First-principles data

We ran rev-vdW-DF2 on Se₇TeW₄ in #156 (-1.5% biaxial strain in the (0001) plane) and found that its theoretical bandgap energy is 0.7 eV.